crystal	system	method	remark	result
reaction Ru(dmpd)2* → Ru(CH3C(CH)CHC(CH2)CH3)(dmpd)* + H* on Ru(10-15) precovered with 11.8 H per nm²	1.69 nm² cell, dmpd: 2,4-dimethylpentadienyl	harmonic transition-state theory on optB88-vdW//rev-vdW-DF2	the same calculation in rev-vdW-DF2 missed its lab check on clean surfaces' barriers; an adsorbed state may be short-lived; may be too fast, as any rise to the separated fragments isn't counted	log10 of the forward rate constant in s⁻¹ at 200 °C 13.0; log10 of the forward rate constant in s⁻¹ at 300 °C 13.0; log10 of the forward rate constant in s⁻¹ at 400 °C 13.0
dissociation step *Ir(CH₂CHCH₂)(CO)₂ → *Ir(CO)₂ + *CH₂CHCH₂ on the (100) facet of Ir	-	harmonic transition-state theory on optB88-vdW//rev-vdW-DF2	the same calculation in rev-vdW-DF2 missed its lab check on barriers	log10 of the forward rate constant in s⁻¹ at 200 °C 11.3; log10 of the forward rate constant in s⁻¹ at 300 °C 11.5; log10 of the forward rate constant in s⁻¹ at 400 °C 11.7; common logarithm of the rate constant of the back reaction in s⁻¹ per site, at 300 °C and unit coverages 8.0